{"compound": "NiFe", "space_group": "Imma, no. 74", "method": "RPBE", "remark": "doubtful: it includes the strain energy of another functional's geometry", "energy relative to the R-3m ordering [meV/atom]": -39.45}